r2SCAN gives an O atom (bonded to 1 In, 2 Ga and 1 Zn; 3.61 Å from the defect) at interstitial H (charge +1; as a hydroxyl; nearest metals Zn at 2.5 Å, In at 2.7 Å, Ga at 3.2 Å, Ga at 3.4 Å and Zn at 3.5 Å) in amorphous InGaZnO4 of low density (5.24 g/cm³) (remark: such values missed their lab check; a learned potential made the glass) a ¹⁷O NMR quadrupolar coupling parameter C_Q of -3.03 MHz and an asymmetry parameter of the nuclear quadrupole interaction of 0.07.